Simulation summary

r2SCAN meta-GGA gives a neutral Ga-on-Sn antisite (site 2 of 2) in Pt12GaSn3 (P4/mmm) (32-atom cell) a DOS near EF (about ±0.4 eV) of 0.416 states/eV per atom.
mBEEF gives the (001) surface of YZn2Ge2 (Cmcm) (6.0 Å film) an electron work function of 4.31 eV.
r2SCAN meta-GGA gives Pb incorporated on the Zr sublattice (14-fold site) in AlNZr3 (Cmcm) (Pb doping level: 8.33%) a DOS near EF (about ±0.4 eV) of 0.528 states/eV per atom.
rMS-RPBEl predicts that a neutral P-on-Fe antisite in hexagonal MnFeP (P-62m) (27-atom cell) has a DOS near EF (about ±0.4 eV) of 0.528 states/eV per atom, a spin polarization near the Fermi level of -33.55 %, a net spin magnetic moment per cell of 35.44 μB and a maximum local spin moment of 3.138 μB.
MACE-MPA-0 (machine-learned potential) gives AcBr2I (Cmcm) a modulus of rigidity (Hill average) of 11.62 GPa, an aggregate Young's modulus Y (VRH) of 29.21 GPa, an isotropic Poisson ratio (VRH) of 0.256, a longitudinal acoustic velocity (polycrystalline average) of 2.427 km s⁻¹, a polycrystalline transverse sound velocity of 1.390 km s⁻¹ and an elastic-constant Debye temperature TD of 139.9 K.
r2SCAN+D3(BJ)-ATM predicts that the (101) surface of Ca4Pd5Zr (P4/mmm) (10.1 Å thin film) has a specific surface energy of 1.49 J/m2.
rev-vdW-DF2 predicts that the (10-10) surface of Ir3Mg2Sb (P-3m1) (15.3 Å thin film) (remark: doubtful: it includes the strain energy of another functional's geometry) has a specific surface energy of 1.61 J/m2.
PET-MAD-S 1.6 (machine-learned potential) predicts that Mo4TaW3 (Immm) (remark: without LO-TO splitting) has a highest optical phonon frequency at Γ of 217 cm⁻¹.
DFT (PBEsol) predicts that Br2Cl4Cs2Mn (I4/mmm) has a V/N of 30.0 Å^3/atom.
DFT (PBEsol) predicts that neutral He in an interstitial position in AuSn3Sr3 (P-1) (calculated in a cell of 28 atoms) has a DOS near EF (about ±0.4 eV) of 0.323 states/eV per atom.
r2SCAN meta-GGA predicts that neutral H in an interstitial position in AgO3Ru (Pmmm) (calculated in a cell of 30 atoms) has a DOS near EF (about ±0.4 eV) of 0.501 states/eV per atom.
SG4 predicts that the (110) surface of AsCaZn (C2/m) (11.6 Å thin film) (remark: doubtful: the gap is so narrow that the bands may be crossed or inverted) has a calculated Eg (direct) of 0.265 eV.
vdW-DF-cx predicts that a slab cut parallel to the (111) plane of BPd6Zn2 (slab thickness of about 9 Å, indexed in the ordered cell, Pd atoms nearest the surface replaced with Rh) has an electron work function of 4.80 eV.
r2SCAN+SOC gives neutral Ar in an interstitial position in BaPd8Pt4 (C2/m) (relative to the pure elements, supercell of 26 atoms) (remark: doubtful: it includes the strain energy of another functional's geometry) a ΔEf of 4.19 eV.
r2SCAN meta-GGA predicts that a neutral N vacancy (site 6 of 8) in ScInAl6N8 (P3m1) (64-atom cell) (remark: doubtful) has a net spin magnetic moment per cell of 0.250 μB and a maximum local spin moment of 0.015 μB.
DFT-LDA gives a freestanding sheet of BiGaSnTe (R3m) (2-layer slab) (remark: doubtful) an electron work function of 4.23 eV.
MS-PBEl gives Cl incorporated on the O sublattice (site 8 of 9) in alumina (Al2O3) (Pm) (1 out of 18) a net spin magnetic moment per cell of 1 μB and a maximum local spin moment of 0.089 μB.
HSE06 hybrid DFT gives neutral H in an interstitial position in natisite-type GeNa2O5Ti (calculated in a cell of 36 atoms) a calculated max. energy gap near EF of 3.529 eV, a calculated energy separation between the highest filled and lowest empty states of 1.810 eV, a net spin magnetic moment per cell of 1 μB and a maximum local spin moment of 0.685 μB.
r2SCAN+SOC predicts that MgZrPd2 (Cmcm) has a DOS near EF (about ±0.4 eV) of 0.602 states/eV per atom.
SCAN gives Bi incorporated on the vanadium sublattice in vanadium disulfide (VS2) (P6_3mc) (1 out of 8) (remark: doubtful: it includes the strain energy of another functional's geometry) a substitutional energy of 3.94 eV.
HISS predicts that BaCu2Si (R-3m) has a DOS near EF (about ±0.4 eV) of 0.297 states/eV per atom.
DFT (PBEsol) predicts that a neutral K monovacancy (site 1 of 2) in K2NbO6Ti (P4mm) (calculated in a cell of 30 atoms) has a DOS near EF (about ±0.4 eV) of 0.453 states/eV per atom, a spin polarization near the Fermi level of -47.45 %, a net spin magnetic moment per cell of 3.867 μB and a maximum local spin moment of 0.457 μB.
DFT (PBEsol) predicts that the (11-20) surface of O7PV3 (R3m) (12.0 Å thin film) has a specific surface energy of 1.37 J/m2.
BEEF-vdW gives the (001) surface of CoPd2 (Immm) (12.1 Å thin film) a DOS near EF (about ±0.2 eV) of 1.164 states/eV per atom, a spin polarization near the Fermi level of -78.85 % and a maximum local spin moment of 2.111 μB.